First-principles data

| Crystal | Symmetry | Case | Functional | Remark | Result | lab value |
|---|---|---|---|---|---|---|
| reaction of H₃PO₄ with Si(OH)₃(OBF(OH)) in aqueous solution to form P(O)(OH)₂(OBF(OH)) and Si(OH)₄ | - | undissociated species, c = 1 mol/L, pure H2O as implicit solvent only | PBE0-D3(BJ)/SMD//B3LYP-D4 | checked against only a few measurements | ΔG at 25 °C 7.7 kJ mol⁻¹ | - |
| gaseous Re(NH2) | - | name: amidorhenium | ωB97X-D3(BJ) | - | vibrational zero-point energy 0.650 eV | - |
| Cu | Fm-3m | Nb on Cu's site at the coherent twin boundary on (111) | PBEsol on r2SCAN geometries | not checked against measurements | ΔE_seg (site adjacent to the fault plane, nearest position, negative = segregation favored) 0.046 eV; E_seg at the most stable site near the fault, negative for binding -0.006 eV | - |
| the gas-phase dissociative electron attachment e⁻ + RhF → Rh + F⁻ | - | - | B2GP-PLYP-D3(BJ)//ωB97X-D3(BJ) | not checked against measurements; a ground state's spin is unsure; an atom's spin-orbit lowering may be too small | reaction threshold energy from thermochemistry at 0 K 0.55 eV | - |
| diamond cubic Si | Fd-3m | B on Si's site next to Pt on Si's site, charge 0, spin 1/2, about C3v symmetry, nucleus: Si with 4 Si at 2.35 to 2.40 Å, 3.64 Å from the atom with the most spin, mean of 3 alike | DD-PBE0 on HSE06 geometries | - | integrated spin magnetization in the atom's Voronoi volume 0.040 electrons | - |
| reactant complex of the gas-phase oxidative addition Rh(acac) + H2O → RhH(acac)(OH) | - | triplet; acac: acetylacetonate | ωB97X-D3(BJ) | - | r(O–H) of the scissile bond 0.97 Å; Mayer bond order of the O–H bond broken in the reaction 0.96; r(Rh–O) for the bond made in the reaction 2.31 Å; Mayer bond order (MBO) of the Rh–O bond created during the reaction 0.27; r(Rh–H) for the bond made in the reaction 2.50 Å; Mayer bond order (MBO) of the Rh–H bond created during the reaction 0.00 | - |
| zinc-blende boron nitride | - | vacancy on the N sublattice, charge 0, spin 1/2, about D2d symmetry, nucleus: N with 4 B at 1.53 to 1.56 Å, 1.53 Å from the atom with the most spin, mean of 8 alike | HSE06 hybrid DFT | - | PAW-sphere p spin population of the atom 0.007 electrons | - |
| cleavage of the Ge–O bond by H₃PO₄ in water for the GeF₃-OGe(OH)₃ cluster model of GeO₂ | - | with 3 extra explicit water molecules and 1 M etchant, via an associative route other than the lowest route identified | ωB97M-V/SMD//B3LYP-D4 | this method missed its lab check; rough, as a constrained structure stands in for a saddle | largest free energy barrier at 25 °C measured from the reactants or any preceding minimum 52.7 kJ mol⁻¹ | - |
| alpha-quartz silicon(IV) oxide | P3₂21, no. 154 | Al-Al pair (Al(Si)–Al(Si)), defect charge -1, electron spin 1/2, point symmetry ~C1 | r2SCAN on HSE06 geometries | - | N↑ − N↓ summed over all Al atoms -0.02 electrons; N↑ − N↓ summed over all O atoms 1.02 electrons; N↑ − N↓ summed over all Si atoms 0.00 electrons | - |
| cubic molybdenum | Im-3m, no. 229 | suspended (111)-oriented film, 0.73 nm in thickness,, thickness 8 ML, temperature 300 K, current direction [1-21] | PBEsol on rescaled r2SCAN geometries | not checked against measurements | ballistic conductance per unit width at E − EF = -0.2 eV 7.51 G₀/nm; ballistic conductance per unit width at E − EF = -0.1 eV 7.31 G₀/nm; ballistic conductance per unit width at E − EF = +0.1 eV 4.80 G₀/nm; ballistic conductance per unit width at E − EF = +0.2 eV 4.89 G₀/nm | - |
| CH₃CH(CH₃)NCHCHNC(CH₃)CH₃(a) → CH₃CH(CH₃)NCHCHNC(CH₂)CH₃(a) + H(a) on NiSi(111)-Ni/Si | - | - | r2SCAN+rVV10//rev-vdW-DF2 | the same calculation in rev-vdW-DF2 missed its lab check; the surface itself rearranges | energy barrier for the surface reaction from the adsorbed initial state 1.00 eV | - |
| reaction Ti(C₆H₆)₂(g) + 2/3 Si₃H₈(g) → TiSi₂(s) + 2 C₆H₆(g) + 8/3 H₂(g) | - | - | RPBE//rev-vdW-DF2 | this method missed its lab check, putting depositions too far uphill | reaction energy (electronic) -2.15 eV; Gibbs reaction energy at 200 °C, all gases at 1 bar each -3.75 eV; Gibbs reaction energy at 300 °C, all gases at 1 bar each -4.07 eV; Gibbs reaction energy at 400 °C, all gases at 1 bar each -4.38 eV | - |
| rearranged form of amorphous InGaZnO4 with OH, after replacing 6.9 OH per nm² by Cl | - | reaction OH(surface) + HCl(g) → Cl(surface) + H2O(g), 1.16 nm² cell | r2SCAN+rVV10 | not checked against measurements; a rebuilt layer, which a real surface needn't reach; one patch of a glass that a learned potential made | mean energy change of the reaction on going from zero to this coverage -0.40 eV; mean ΔE_rxn from 5.2 nm⁻² up to this coverage -0.02 eV | - |
| interstitial oxygen in amorphous indium gallium zinc oxide (In:Ga:Zn = 4:1:1) | - | at a site where it rests at charge 0 as a peroxide ion, with O bonded to Zn at 2.08 Å, In at 2.16 Å, and O bonded to In at 2.18 Å, In at 2.31 Å, Zn at 2.36 Å | HISS | a learned potential made the glass; not checked against measurements, and a related check on crystals missed; a single hole may be bound too weakly; one site in one model | effective Hubbard correlation energy U of the defect -0.97 eV | - |
| a shorted capacitor of polar (Pca21) Hf0.5Zr0.5O2 (001) between Mo(110) electrodes | - | 8 cation planes thick, ordered alloy, bcc Mo strained to fit the film, single domain, polarization counted from cubic fluorite, with Si in place of all the outermost cations at its top interface, polarized away from the top interface | PBEsol with a finer k-mesh on r2SCAN+rVV10 geometries | the same calculation in HSE06 missed its lab check | Schottky barrier for electrons ΦBn (P away from the contact) 1.27 eV; electron barrier Φe at the interface with positive bound polarization charge 1.26 eV; hole barrier Φh at the interface with negative bound polarization charge 2.81 eV; hole barrier Φh at the interface with positive bound polarization charge 2.82 eV | - |
| gas-phase dissociative electron attachment e⁻ + GaHMeCl → GaMeCl + H⁻ | - | - | PBE0-D3(BJ)//ωB97X-D3(BJ) | not checked against measurements | reaction threshold energy from thermochemistry at 0 K 2.59 eV | - |
| cubic CaPb₃ | Pm-3m, no. 221 | - | r2SCAN meta-GGA | the lattice has imaginary phonons at 295 K in one or more functionals | unit cell dimension a 4.914 Å | a = 4.89 Å (L1_2) |
| the gas-phase dissociative ionization e⁻ + pyrimidine → C4H3N2⁺ (SMILES [c]1cncnc1) + H + 2 e⁻ | - | - | ωB97M-V//ωB97X-D3(BJ) | - | reaction threshold energy from thermochemistry at 0 K 13.80 eV | - |
| cubic iridium | Fm-3m, no. 225 | C interstitial defect, CH₄/H₂ atmosphere at 1 bar per gas, in the absence of compound formation | RPBE on rescaled r2SCAN geometries | the same calculation in r2SCAN missed its lab check on heats of solution | base-10 logarithm of the solid solubility of carbon at 100 °C in atoms per matrix atom -42.5; base-10 logarithm of the solid solubility of carbon at 400 °C in atoms per matrix atom -21.3; base-10 logarithm of the solid solubility of carbon at 800 °C in atoms per matrix atom -11.2 | - |
| CoCp(CO)2 adsorbed on TiN(111), with a full layer of O in the places of the next N | - | coverage 1.08 per nm², intact | r2SCAN+rVV10 | not checked against measurements; an idealized termination | adsorption energy (negative if bound) -0.63 eV | - |
| hexagonal tungsten monocarbide | P-6m2, no. 187 | unsupported nanowire of diameter 1.21 nm with its axis along [2-1-10], made, periodic W₁₆C₁₆ cell of 32 atoms, current parallel to the wire, at 300 K | PBEsol + non-self-consistent spin-orbit coupling on rescaled r2SCAN geometries | not checked against measurements; functionals differ widely on its moments; its moments gain little, and may vanish with more k-points; run without spin, though it may be magnetic | ballistic conductance Gb with EF shifted by -0.2 eV 6.24 G₀; ballistic conductance Gb with EF shifted by -0.1 eV 6.32 G₀; ballistic conductance Gb with EF shifted by +0.1 eV 7.66 G₀; ballistic conductance Gb with EF shifted by +0.2 eV 7.54 G₀ | - |
| bixbyite diindium trioxide | - | vacancy-Sn pair (V(In)–Sn(In)), Q = -2 e, one In site with CN = 6, d(In–O) = 2.18 Å, the other with CN = 6, d(In–O) = 2.13–2.23 Å | r2SCAN meta-GGA | such values missed their lab check, which had only other elements | ΔEB(In 3d) relative to the perfect crystal (initial state, mean of 2 atoms 2.9 Å from the defect centre) -0.81 eV; ΔEB(In 3d) relative to the perfect crystal (initial state, mean of 2 atoms 4.4 Å from the defect centre) -1.01 eV; initial-state ΔBE(In 3d) vs. defect-free crystal (single atom at r = 5.0 Å from defect center) -1.01 eV | - |
| clean W(110) surface | - | C atom (in C2H5S; bonded to 2 H, C and S) of the adsorbed product of the step EtSH → SEt* + H* (EtSH dissociates at a bond to H), 0.88 nm⁻² coverage | RPBE ΔSCF on r2SCAN+rVV10 geometries | its lab check passed, but had no case like this; the product may have lower forms | EB(C 1s) (EF = 0, calibrated to one experimental line) 284.91 eV | - |
| [Co(H₂O)₆]^2+ + C₂H₃N₃ <=> [Co(C₂H₃N₃)(H₂O)₅]^2+ + H₂O (aqueous) | - | ligand, in any protonation state: 1,2,4-triazole | ωB97M-V/SMD//B3LYP-D4 with no outer waters | this method missed its lab check; the method's mean absolute error on like measurements is 8.1 log units | log10 K_assoc at T = 25 °C 2.0; standard Gibbs free energy change for the reaction at 25 °C -11.7 kJ mol⁻¹ | - |
| 2H-MoTe2 (P63/mmc) with P on 6.25% of the Te sites (1.6×10²¹ cm⁻³) | - | bulk layered crystal, periodic array of neutral dopants, at the undoped r2SCAN+rVV10 lattice, no spin-orbit coupling | LAK on r2SCAN+rVV10 geometries | not checked against measurements; its carriers are neither clearly free nor bound | energy of the conduction valley at K relative to the band edge (undoped host) 0.171 eV; change on doping in the energy of the conduction valley at K relative to the band edge -0.129 eV; depth of the valence valley at K below the valence band edge (undoped host) 0.025 eV | - |
| reaction CoCp(CO)2(g) + AlI3(g) + 5/2 H2(g) → CoAl(s) + CH3CHCH2(g) + C2H4(g) + 2 CO(g) + 3/2 I2(g) | - | - | r2SCAN+rVV10//rev-vdW-DF2 | this method missed its lab check, putting depositions too far uphill | reaction energy (electronic) 2.61 eV; Gibbs reaction energy at 200 °C, all gases at 1 bar each 1.96 eV; Gibbs reaction energy at 300 °C, all gases at 1 bar each 1.77 eV; Gibbs reaction energy at 400 °C, all gases at 1 bar each 1.59 eV | - |
| H adatom on Rh(111) already carrying 13.9 F atoms/nm² | - | 1.01 nm² of surface per periodic cell | rev-vdW-DF2 | this method missed its lab check on clean surfaces; an adsorbed atom has sunk below the surface | reaction energy of formation from gaseous H₂ 0.37 eV; shift in adsorption energy vs. the clean surface (positive if weaker) 0.89 eV | - |
| cubic platinum | Fm-3m, no. 225 | unsupported nanowire of diameter 1.72 nm with its axis along [110], made, 43 atoms in one repeat length | RPBE on rescaled PBEsol geometries | this method missed its lab check on elements' work functions | WF 5.39 eV | - |
| the gas-phase dissociative ionization e⁻ + RuH(PF3)2 → RuH(PF3)⁺ + PF3 + 2 e⁻ | - | - | r2SCAN-D4//ωB97X-D3(BJ) | not checked against measurements | reaction threshold energy from thermochemistry at 0 K 9.70 eV | - |
| SiO₂ on 4H-SiC(0001) and (000-1) (model 3) | - | C atom (bonded to 1 H at 1.10 Å and 3 Si at 1.86 to 1.87 Å; 0.8 Å into the 4H-SiC from the interface at the C face (000-1) of 4H-SiC) in a stack | HSE06 hybrid DFT | one small model of the interface | ground-state intrinsic atomic orbital (IAO) charge on the carbon atom -1.00 e | - |
| amorphous multicomponent oxide with In, Ga and Zn cations in a mole ratio of 1:2:1 | - | In atom (bonded to 6 O; 3.55 Å from the defect) at an O vacancy (charge +2; the missing O was bonded to 2 In and 1 Ga; nearest metals In at 2.4 Å, Ga at 2.6 Å, Ga at 2.8 Å, In at 3.0 Å and Ga at 3.2 Å) | LAK on r2SCAN geometries | such values missed their lab check, which had only other elements; a learned potential made the glass | indium-115 quadrupolar coupling C_Q -140 MHz | - |
| electron-impact ion-pair formation from gas-phase SiF₂Br giving SiFBr⁺ and F⁻ | - | - | PBE0-D3(BJ)//ωB97X-D3(BJ) | not checked against measurements | reaction threshold energy from thermochemistry at 0 K 11.10 eV | - |